Computed values

Ga<sub>6</sub>Te<sub>2</sub>SeS<sub>3</sub>, 2D sheet
functional: r2SCAN meta-GGA
remark: doubtful: the cell and its end members may not have kept one structure
energy of mixing from Ga2SeS and Ga2TeS as such sheets: -3.232 meV/atom

ordered GaTe0.25Se0.25S0.5, two-dimensional (2D) nanosheet
functional: DFT (PBEsol)
energy of mixing from Ga2SeS and Ga2TeS as such sheets: 2.238 meV/atom

Ga<sub>8</sub>Te<sub>3</sub>SeS<sub>4</sub>, 2D sheet
functional: DFT (PBE)
remark: doubtful: the cell and its end members may not have kept one structure
energy of mixing from Ga2SeS and Ga2TeS as such sheets: 0.331 meV/atom